DFT results

PBEsol predicts that NbW4MoC6 in P-6m2 (-1% biaxial strain in the (0001) plane) has a lattice parameter along the a axis of 2.888 angstrom, a c-axis lattice parameter of 17.07 angstrom, a density of 13.42 g/cm3, a mean nearest-neighbour (NN) spacing of 2.177 angstrom, a shortest bond length from W to its first coordination sphere of 2.155 angstrom and a longest W–neighbour distance in the first coordination sphere of 2.201 angstrom. LDA gives tetragonal Li₂LuCl₅ in No. 87 (-1.5% uniaxial strain along [110]) an energy relative to the unstrained structure of 0.532 meV per atom and a σ (uniaxial, tension positive) of -0.462 GPa. PET-OMat-S (machine-learned potential) gives cubic Hg₃Sb in No. 221 an elastic tensor component C11 of 52.11 GPa, an elastic tensor component C12 of 32.69 GPa and an elastic tensor component C44 of -11.02 GPa. When TaC (Fm-3m) is measured, the bulk modulus is 283 GPa (rock salt, single crystal, from measured single-crystal elastic constants). PBEsol predicts that rock-salt TaC has a K0 of 346 GPa.